With PBE0-D3(BJ)//ωB97X-D3(BJ), we obtain for the gas-phase formation of TaH₄Br and AlH₂Br from TaH₃Br₂ and AlH₃ via ligand exchange (remark: not checked against measurements) a molar reaction enthalpy ΔrH at T = 298 K of 45.5 kJ mol⁻¹. Calculations on the homogeneous gas-phase protolytic reaction between SiI(OCH₃)₃ and HI producing SiI₂(OCH₃)₂ and CH₃OH with PBE0-D3(BJ)//ωB97X-D3(BJ) yield a molar reaction enthalpy ΔrH at T = 298 K of 31.6 kJ mol⁻¹. Calculations on the homogeneous gas-phase protolytic reaction between ScCl₃ and HBr producing ScBrCl₂ and HCl with PW6B95-D3(BJ)//ωB97X-D3(BJ) (remark: the same calculation in ωB97M-V missed its lab check on transition metals' reaction enthalpies) yield a molar reaction enthalpy ΔrH at T = 298 K of -1.2 kJ mol⁻¹. Calculations on the gas-phase formation of TaHBr₄ and GeH₃Br from TaBr₅ and GeH₄ via ligand exchange with PW6B95-D3(BJ)//ωB97X-D3(BJ) (remark: not checked against measurements) yield a molar reaction enthalpy ΔrH at T = 298 K of 44.4 kJ mol⁻¹.